Formula	Case	Functional	Remark	Total EI cross section (15 eV) [Å²]	Total EI cross section (20 eV) [Å²]	Total EI cross section (30 eV) [Å²]	Total EI cross section (50 eV) [Å²]	Total EI cross section (70 eV) [Å²]	Total EI cross section (100 eV) [Å²]
gaseous SiHFCl2	name: dichlorofluorosilane	binary-encounter-Bethe (BEB) theory on Hartree-Fock orbitals with an ωB97M-V threshold	not checked against measurements	0.601	2.62	5.81	8.60	9.30	9.17
gaseous GeF3Br	name: bromotrifluorogermane	binary-encounter-Bethe (BEB) theory on Hartree-Fock orbitals with an ωB97M-V threshold	not checked against measurements	0.576	1.86	4.57	7.21	8.11	8.32
gaseous N2F4	name: tetrafluorohydrazine	binary-encounter-Bethe (BEB) theory on Hartree-Fock orbitals with an ωB97M-V threshold	not checked against measurements	0.101	0.514	2.29	4.72	5.90	6.55
gaseous PbF4	name: lead tetrafluoride	binary-encounter-Bethe (BEB) theory on Hartree-Fock orbitals with an ωB97M-V threshold	not checked against measurements; too low, as an outer core shell is left out	0.0157	0.671	2.78	5.13	6.18	6.69
gaseous GaMeF2	name: difluoro(methyl)gallium	binary-encounter-Bethe (BEB) theory on Hartree-Fock orbitals with an ωB97M-V threshold	not checked against measurements	0.194	1.26	3.47	5.80	6.71	7.05
gaseous ClNO2	name: nitryl chloride	binary-encounter-Bethe (BEB) theory on Hartree-Fock orbitals with an ωB97M-V threshold	not checked against measurements	0.324	1.50	3.53	5.66	6.41	6.59